r²SCAN+rVV10 run on native oxide of molybdenum, modeled as amorphous MoO3 with 4.1 OH per nm², reaction Ru(EtCp)(dmpd) → RuC14H20* (in which its Ru-C bond parts; Ru(EtCp)(dmpd) = (2,4-dimethylpentadienyl)(ethylcyclopentadienyl)ruthenium), 1.46 nm² cell (remark: this method missed its lab check on barriers; a spin crossing wasn't calculated; an approximate top, which may be no true saddle; an electron probably moves on adsorption; its electronic state is in doubt; one patch of a glass that a learned potential made; the adsorbed molecule is an ion; the path was followed in a higher electronic state) finished: ETS − EIS, with the adsorbed state as initial state (IS) = 0.82 eV
transition-state theory on r²SCAN+rVV10 run on amorphous HfO2 surface with an OH density of 6.7 nm⁻², reaction O-H* + Hf(NMe2)4 → O-Hf(NMe2)3* + HNMe2 (Hf(NMe2)4 = tetrakis(dimethylamido)hafnium) at a full inhibitor layer of 1,2-ethanedithiol (bound by ethanedithiol + OH* → C2H5S2* + H2O; 3.3 per nm²), less one molecule per cell,, 1.19 nm² cell, gas at 10 Pa (remark: not checked against measurements; from a constrained structure, not a true saddle; one patch of a glass that a learned potential made; with estimated vibrations) finished: common logarithm of the net per-site reaction rate in s⁻¹ at 150 °C, competition from other reactions ignored = 4.1, common logarithm of the net per-site reaction rate in s⁻¹ at 250 °C, competition from other reactions ignored = 4.1, common logarithm of the net per-site reaction rate in s⁻¹ at 350 °C, competition from other reactions ignored = 3.5
transition-state theory on rev-vdW-DF2//r²SCAN+rVV10 run on clean TiN(100), WOCl4 adsorbed on a full inhibitor layer of aniline (bound by aniline → C6H6N* + ½ H2; 4.5 per nm²), less one molecule per cell,, 1.78 nm² cell, gas at 10 Pa (remark: not checked against measurements; with estimated vibrations) finished: log10(equilibrium coverage) of the molecularly adsorbed species at 400 °C, as a fraction of sites and with reactions neglected = 0.0
r²SCAN+rVV10 run on bare Ru(0001) surface, reaction Ru(tmm)(CO)3 → Ru(tmm)(CO)2* + CO* (Ru(tmm)(CO)3 = tricarbonyl(trimethylenemethane)ruthenium) at a full inhibitor layer of benzenethiol (bound by PhSH → C6H5S* + ½ H2; 1.9 per nm²), 1.57 nm² cell (remark: not checked against measurements; the inhibitors move aside, over an unknown barrier; the top may be a constrained point on the way into the layer) finished: transition-state energy referenced to the reactants at infinite separation = 0.07 eV, transition-state energy difference between the inhibited and uninhibited surfaces (inhibited − uninhibited, each at its best site) = 4.00 eV